Calculations on a (0001) film of Au3Cu (about 12 Å thick ({0001} on the underlying hexagonal axes)) with PBEsol (remark: doubtful) yield a density of states within about 0.2 eV of the Fermi level of 0.321 states/eV per atom.
Calculations on LiNbOsSn (space group F4̄3m) with r2SCAN yield a hole mass (harmonic mean over directions) of 0.479 m_e.
Calculations on Zn substituting for In (site 3 of 3) in In3GaSe4 (space group Cm) (1 in 12) with LDA yield a calculated gap between filled and empty levels of 0.000 eV.
Calculations on the (001) surface of Ti6MoCo5 (space group Immm) (18.8 Å film) with BEEF-vdW (remark: doubtful) yield a work function of 4.4 eV.
With HSE06, we obtain for nitrogen-site oxygen (site 1 of 3) in TaW₄N₅ (space group P6̄m2) (site fraction 1/20) (remark: doubtful: the cells may differ in a second way, such as a distortion that only some of them made, so their differences needn't come from the stated change) a density of states within about 0.4 eV of the Fermi level of 0.305 states/eV per atom.
Calculations on the (001) surface of ScAgSe2 (space group P212121) (6.5 Å film) with PET-OMat-S+D3(BJ) (machine-learned potential) yield a surface energy of 0.6 J/m².
Calculations on PbTe₂ (space group Pnnm) with BEEF-vdW yield a calculated band gap of 0.3 eV.
With PBEsol, we obtain for oxygen-site hydrogen (next to 2 Cu) in Sr₂CuO₃ (space group Immm) (x_H = 3.7%) a density of states within about 0.4 eV of the Fermi level of 0.146 states/eV per atom.
With OFR2, we obtain for the TiAg₄ (1 0 0) surface (space group I4/m) (12.8 Å thick film) (remark: doubtful: the average over energy may be far from the value at the Fermi level itself, and can even change the other way) a density of states within about 0.2 eV of the Fermi level of 0.678 states/eV per atom.
With HSE06, we obtain for copper-site silver in MgCu₂SnS₄ (space group I4̄2m) (x_Ag = 25%) a calculated widest gap near the Fermi level of 1.545 eV and a calculated gap between filled and empty levels of 1.545 eV. Experimentally, undoped MgCu2SnS4 (I-42m) has a band gap of 1.6 eV.
Calculations on the CoAgAl₂ (1 0 0) surface (space group I4̄m2) (5.5 Å thick film) with r2SCAN+rVV10 yield a work function of 4.6 eV.
With r2SCAN+rVV10, we obtain for platinum-site cobalt in Pt₂Si (space group I4/mmm) (site fraction 1/16) (remark: doubtful: the cell's symmetry or starting geometry may have kept it from a lower structure) a substitution energy of 0.9 eV.
With LDA, we obtain for a two-dimensional crystal of Hf₂TaTe₆ (space group C2/m) (N = 2 layers) a density of states within about 0.2 eV of the Fermi level of 0.448 states/eV per atom.
With HLE17, we obtain for the TaV₂N (0 0 1) surface (space group C2/m) (11.3 Å thick film) (remark: doubtful) a work function of 3.7 eV.
With HISS, we obtain for the (010) surface of PbSnS2 (space group C2/m) (4.1 Å film) an ionization energy of 5.5 eV.
With r2SCAN, we obtain for molybdenum-site rhenium in MoCoGa (space group F4̄3m) (site fraction 1/8) a lattice constant a of 5.577 Å, a mean distance from the doped site to its 4 nearest neighbours of 2.391 Å and a change in volume per atom of -0.236 %.
Calculations on the La₄YSn₃ (1 0 0) surface (space group I4/mcm) (12.4 Å thick film) with WC (remark: doubtful: it includes the strain energy of another functional's geometry) yield a surface energy of 1.1 J/m².
Calculations on arsenic-site tin in Zn₂Si₂P₃As (space group C2) (site fraction 1/4) with r2SCAN yield a lattice constant a of 11.94 Å, a lattice constant b of 5.438 Å, a lattice constant c of 5.442 Å, a mean distance from the doped site to its 4 nearest neighbours of 2.553 Å and a change in volume per atom of 1.656 %.
Calculations on scandium-site cadmium in Y₂ScRh₃ (space group P4/mmm) (site fraction 1/4) with r2SCAN yield a lattice constant a of 3.342 Å, a lattice constant c of 10.07 Å, a mean distance from the doped site to its 8 nearest neighbours of 2.872 Å and a change in volume per atom of -0.359 %.
Calculations on Sc2HfGa (space group P4/mmm) with PET-MAD-S 1.6 (machine-learned potential) yield a bulk modulus of 76 GPa.
With PBEsol, we obtain for VP₄ (space group C2/c) a density of states within about 0.2 eV of the Fermi level of 0.454 states/eV per atom.
Calculations on a neutral hafnium-on-zirconium antisite defect (site 1 of 2) in HfZr₂MoC₄ (space group R3m) (supercell of 32 atoms) with r2SCAN (remark: doubtful: the cell's symmetry or starting geometry may have kept it from a lower structure) yield a largest shift of a host atom of 0.015 Å.
With vdW-DF2, we obtain for a neutral titanium-on-vanadium antisite defect in Ti₂VO₆ (space group P4₂/mnm) (supercell of 36 atoms) a net spin moment of the cell of 3 μB and a largest spin moment on one atom of 0.874 μB.
Calculations on oxygen-site fluorine in LaTiO₃ (space group R3̄c) (site fraction 1/18) with LDA (remark: doubtful: it includes the strain energy of another functional's geometry) yield a substitution energy of 1.4 eV.
With HISS, we obtain for titanium-site scandium (14-fold site) in Ti₅Ni₃ (space group P4/mmm) (site fraction 1/20) a density of states within about 0.4 eV of the Fermi level of 0.561 states/eV per atom.
With optB88-vdW, we obtain for antimony-site selenium (next to 1 Al, 1 Ga and 2 In) in InGaAlSb₃ (space group Cm) (site fraction 1/18) a calculated gap between filled and empty levels of 0.000 eV.
Calculations on carbon-site phosphorus (site 3 of 4) in Hf₂TiC₃ (space group P3̄m1) (site fraction 1/24) with HSE06 yield a substitution energy of 0.8 eV.
With rev-vdW-DF2, we obtain for Au₂Zn₂In (space group P4/mbm) a density of states within about 0.2 eV of the Fermi level of 0.287 states/eV per atom.
With r2SCAN, we obtain for CaZrNb2O8 (space group I-4m2) a volume of 14 Å³ per atom.
With r2SCAN, we obtain for CaCoPdGe₂ (space group I4̄m2) a density of states within about 0.4 eV of the Fermi level of 0.494 states/eV per atom, a spin polarisation near the Fermi level of -3.53 % and a largest spin moment on one atom of 1.302 μB.
Calculations on the Co₄Ni₅ (1 0 0) surface (space group I4/mmm) (7.4 Å thick film) with MEAM (force field) yield a surface energy of 2.0 J/m².
With HSE06, we obtain for indium-site germanium in D022 Pd₃In (site fraction 1/8) a substitution energy of 0.6 eV.